At the r²SCAN+rVV10//rev-vdW-DF2 level, adsorbed CH2C on Al-terminated Ni2Al3(10-11) (remark: the same calculation in rev-vdW-DF2 missed its lab check) shows an energy of formation from CH4(g) and H2(g) of 1.81 eV. At the DFT (PBEsol) level, the Mo impurity in a Σ3 [1-10](112) symmetric tilt boundary of FCC Rh (1.41 solute atoms per nm²) (remark: the same calculation in r2SCAN missed its lab check; the solute's site lies off the boundary plane) shows a segregation energy at the most stable site, relative to the most stable site in bulk Rh (negative = bound) of 0.05 eV. At the HSE06 on r²SCAN+rVV10 geometries level, Hf0.5Zr0.5O2 in the tetragonal P42/nmc structure with Ta replacing 12.5% of the cations and N replacing 6.25% of the anions (stress-free, one quasi-random Hf14Zr14Ta4O60N4 cell) (remark: the same calculation in r2SCAN+rVV10 missed its lab check) shows a ΔE relative to the polar Pca2_1 phase of 52.5 meV per formula unit. At the rev-vdW-DF2//r²SCAN+rVV10 level, the reaction OH* + aniline → NHPh* + H2O (surface group's replacement) on hydroxylated α-Al2O3(0001) surface (15.3 bridging OH nm⁻²) (1.37 nm² cell) (remark: not checked against measurements; a higher saddle may lie on the way; a lower path may exist; the path ends above the lowest product, and the step's own rise may be far lower; the product isn't quite the equation's) shows an overall kinetic barrier for reaction and desorption (largest cumulative climb between any state and a later one) of 3.07 eV.